{"compound": "CaInSn", "space_group": "P6₃/mmc", "method": "r2SCAN", "ħω_p [eV]": 1.55, "root-mean-square Fermi velocity [×10⁵ m/s]": 4.84, "λ × ρ0 [×10⁻¹⁶ Ω m²]": 105, "lowest plasma frequency ωp [eV]": 1.54, "Drude plasma energy (maximum over directions) [eV]": 1.57, "product of resistivity and electron mean free path along the most favourable axis [×10⁻¹⁶ Ω m²]": 104}
{"compound": "SrNb₄O₈", "space_group": "Cm", "method": "r2SCAN", "ħω_p [eV]": 1.79, "root-mean-square Fermi velocity [×10⁵ m/s]": 3.21, "λ × ρ0 [×10⁻¹⁶ Ω m²]": 52.1, "lowest plasma frequency ωp [eV]": 1.14, "Drude plasma energy (maximum over directions) [eV]": 2.10, "product of resistivity and electron mean free path along the most favourable axis [×10⁻¹⁶ Ω m²]": 38.3}
{"compound": "Y₂CSb", "space_group": "P6₃/mmc", "method": "r2SCAN", "ħω_p [eV]": 4.42, "root-mean-square Fermi velocity [×10⁵ m/s]": 7.61, "λ × ρ0 [×10⁻¹⁶ Ω m²]": 21.2, "lowest plasma frequency ωp [eV]": 0.76, "Drude plasma energy (maximum over directions) [eV]": 5.38, "product of resistivity and electron mean free path along the most favourable axis [×10⁻¹⁶ Ω m²]": 14.4}
{"compound": "NdCoGe", "space_group": "P4/nmm", "method": "r2SCAN", "ħω_p [eV]": 1.87, "root-mean-square Fermi velocity [×10⁵ m/s]": 2.79, "λ × ρ0 [×10⁻¹⁶ Ω m²]": 44.1, "lowest plasma frequency ωp [eV]": 1.25, "Drude plasma energy (maximum over directions) [eV]": 2.11, "product of resistivity and electron mean free path along the most favourable axis [×10⁻¹⁶ Ω m²]": 35.4}
{"compound": "Y₂Au₃GaAl₄", "space_group": "P-4m2", "method": "r2SCAN", "ħω_p [eV]": 5.11, "root-mean-square Fermi velocity [×10⁵ m/s]": 7.49, "λ × ρ0 [×10⁻¹⁶ Ω m²]": 15.0, "lowest plasma frequency ωp [eV]": 3.93, "Drude plasma energy (maximum over directions) [eV]": 5.60, "product of resistivity and electron mean free path along the most favourable axis [×10⁻¹⁶ Ω m²]": 12.6}
{"compound": "Gd₃Ni₇B₂", "space_group": "P6₃/mmc", "method": "r2SCAN", "ħω_p [eV]": 2.34, "root-mean-square Fermi velocity [×10⁵ m/s]": 2.64, "λ × ρ0 [×10⁻¹⁶ Ω m²]": 25.1, "lowest plasma frequency ωp [eV]": 2.28, "Drude plasma energy (maximum over directions) [eV]": 2.46, "product of resistivity and electron mean free path along the most favourable axis [×10⁻¹⁶ Ω m²]": 24.6}
{"compound": "MoCrB3", "space_group": "Cmcm", "method": "r2SCAN", "ħω_p [eV]": 2.72, "root-mean-square Fermi velocity [×10⁵ m/s]": 2.70, "λ × ρ0 [×10⁻¹⁶ Ω m²]": 19.6, "lowest plasma frequency ωp [eV]": 1.98, "Drude plasma energy (maximum over directions) [eV]": 3.07, "product of resistivity and electron mean free path along the most favourable axis [×10⁻¹⁶ Ω m²]": 16.2}
{"compound": "MgVCu₄Al₂", "space_group": "P4/mmm", "method": "r2SCAN", "ħω_p [eV]": 3.02, "root-mean-square Fermi velocity [×10⁵ m/s]": 3.97, "λ × ρ0 [×10⁻¹⁶ Ω m²]": 23.4}
{"compound": "Cu₃NiO₆", "space_group": "Cmmm", "method": "r2SCAN+U", "ħω_p [eV]": 2.20, "root-mean-square Fermi velocity [×10⁵ m/s]": 3.15, "λ × ρ0 [×10⁻¹⁶ Ω m²]": 33.8, "lowest plasma frequency ωp [eV]": 1.47, "Drude plasma energy (maximum over directions) [eV]": 3.17, "product of resistivity and electron mean free path along the most favourable axis [×10⁻¹⁶ Ω m²]": 17.4}
{"compound": "Ni₂SnTe", "space_group": "P-6m2", "method": "r2SCAN", "ħω_p [eV]": 4.72, "root-mean-square Fermi velocity [×10⁵ m/s]": 5.94, "λ × ρ0 [×10⁻¹⁶ Ω m²]": 14.4, "lowest plasma frequency ωp [eV]": 4.01, "Drude plasma energy (maximum over directions) [eV]": 5.04, "product of resistivity and electron mean free path along the most favourable axis [×10⁻¹⁶ Ω m²]": 12.8}
{"compound": "Y₃Zn₁₁", "space_group": "Immm", "method": "r2SCAN", "ħω_p [eV]": 4.16, "root-mean-square Fermi velocity [×10⁵ m/s]": 5.29, "λ × ρ0 [×10⁻¹⁶ Ω m²]": 16.3, "lowest plasma frequency ωp [eV]": 3.48, "Drude plasma energy (maximum over directions) [eV]": 5.12, "product of resistivity and electron mean free path along the most favourable axis [×10⁻¹⁶ Ω m²]": 11.7}
{"compound": "Ag₃Te₂Cl₂", "space_group": "C2/m", "method": "r2SCAN+rVV10", "ħω_p [eV]": 2.28, "root-mean-square Fermi velocity [×10⁵ m/s]": 3.95, "λ × ρ0 [×10⁻¹⁶ Ω m²]": 42.6, "lowest plasma frequency ωp [eV]": 1.21, "Drude plasma energy (maximum over directions) [eV]": 3.33, "product of resistivity and electron mean free path along the most favourable axis [×10⁻¹⁶ Ω m²]": 25.8}
{"compound": "ZrFeIn₅", "space_group": "P4/mmm", "method": "r2SCAN", "ħω_p [eV]": 3.42, "root-mean-square Fermi velocity [×10⁵ m/s]": 4.88, "λ × ρ0 [×10⁻¹⁶ Ω m²]": 21.8, "lowest plasma frequency ωp [eV]": 3.18, "Drude plasma energy (maximum over directions) [eV]": 3.86, "product of resistivity and electron mean free path along the most favourable axis [×10⁻¹⁶ Ω m²]": 17.5}
{"compound": "CaAgGe₂", "space_group": "P2₁/m", "method": "r2SCAN", "ħω_p [eV]": 3.85, "root-mean-square Fermi velocity [×10⁵ m/s]": 7.15, "λ × ρ0 [×10⁻¹⁶ Ω m²]": 24.5, "lowest plasma frequency ωp [eV]": 3.30, "Drude plasma energy (maximum over directions) [eV]": 4.22, "product of resistivity and electron mean free path along the most favourable axis [×10⁻¹⁶ Ω m²]": 20.3}
{"compound": "BaSnP", "space_group": "P4/nmm", "method": "r2SCAN+rVV10", "ħω_p [eV]": 3.77, "root-mean-square Fermi velocity [×10⁵ m/s]": 7.12, "λ × ρ0 [×10⁻¹⁶ Ω m²]": 28.3, "lowest plasma frequency ωp [eV]": 1.88, "Drude plasma energy (maximum over directions) [eV]": 4.42, "product of resistivity and electron mean free path along the most favourable axis [×10⁻¹⁶ Ω m²]": 21.7}
{"compound": "NiPtAl", "space_group": "I4mm", "method": "r2SCAN", "ħω_p [eV]": 5.88, "root-mean-square Fermi velocity [×10⁵ m/s]": 6.50, "λ × ρ0 [×10⁻¹⁶ Ω m²]": 9.74, "lowest plasma frequency ωp [eV]": 5.81, "Drude plasma energy (maximum over directions) [eV]": 6.02, "product of resistivity and electron mean free path along the most favourable axis [×10⁻¹⁶ Ω m²]": 9.71}